First-principles data

crystal & symmetry & theory & remark & total magnetic moment per atom [Bohr magnetons per atom] \\
\hline
RbTaTe$_{3}$ & P6$_{3}$/mmc & HSEsol & - & 0.00 \\
HgCdO2 & Cmcm & DFT (r2SCAN) & - & 0.00 \\
BaPb$_{3}$ & P6$_{3}$/mmc & r²SCAN+rVV10 & - & 0.00 \\
HgNa$_{2}$S$_{4}$Si & I$\bar{4}$ & DFT (r2SCAN) & - & 0.00 \\
KPdO2(NO3) & P3 & r²SCAN+rVV10 & - & 0.00 \\
As$_{2}$Sc$_{2}$Se$_{2}$Zr & R3m & r²SCAN+rVV10 & - & 0.00 \\
Cl$_{6}$GdNaSr & P3 & r²SCAN+rVV10 & the magnetic order is undecided & 0.78 \\
LaLiO$_{2}$ & P2$_{1}$/c & hybrid DFT (HSE06) & - & 0.00 \\
Cu$_{3}$LaRh$_{2}$ & P6/mmm & DFT (r2SCAN) & - & 0.00 \\
chromium aluminum carbide MAX phase & P6$_{3}$/mmc & r²SCAN+rVV10 & - & 0.00 \\
KPd$_{3}$Te$_{3}$ & Immm & r²SCAN+rVV10 & - & 0.00 \\
Cu$_{2}$O$_{3}$Pb & Cmme & DFT (r2SCAN) & - & 0.00 \\
K2Ag2V2O7 & C2/m & r²SCAN+U & - & 0.00 \\
NaBiHf2O6 & Imm2 & hybrid DFT (HSE06) & - & 0.00 \\
wurtzite gallium phosphide & P6$_{3}$mc & hybrid DFT (HSE06) & - & 0.00 \\
FeNbO$_{6}$Ti & P4$_{2}$nm & r²SCAN+U & - & 0.00 \\
AgInP2Se6 & R3 & vdW-DF-cx & - & 0.00 \\
Li2Lu2ON2 & R-3m & DFT (r2SCAN) & - & 0.00 \\
CsI$_{6}$Pb$_{2}$Rb & Fm$\bar{3}$m & HSEsol & - & 0.00 \\
CuFe$_{2}$LiTe$_{4}$ & I$\bar{4}$2m & r²SCAN+rVV10 & - & 0.00 \\
HINa$_{2}$O & C2/m & DFT-PBE & - & 0.00 \\
CoGa$_{2}$Mn$_{5}$ & I$\bar{4}$2d & DFT (r2SCAN) & - & 0.28 \\
AlO$_{8}$RbTi$_{3}$ & Amm2 & DFT (r2SCAN) & - & 0.00 \\
Li$_{3}$Mn$_{2}$O$_{12}$P$_{3}$ & Cc & r²SCAN+U & - & 0.40 \\
AuEuGa$_{3}$ & I4mm & DFT (r2SCAN) & - & 0.00 \\
body-centered cubic mercury & - & DFT (r2SCAN) & - & 0.00 \\
ilmenite-type sodium manganese trichloride & - & DFT (r2SCAN) & - & 0.00 \\
lithium gallate & I$\bar{4}$2d & hybrid DFT (HSE06) & - & 0.00 \\
pyrochlore F$_{6}$Hg$_{2}$Ni$_{2}$O & - & r²SCAN+U & - & 0.00 \\
Al$_{2}$Mg$_{3}$P$_{4}$ & I222 & hybrid DFT (HSE06) & - & 0.00 \\
BaCr$_{2}$Te$_{2}$ & I4/mmm & r²SCAN+rVV10 & - & 0.00 \\
BiEuSbZn & I4/mmm & DFT (r2SCAN) & - & 0.00 \\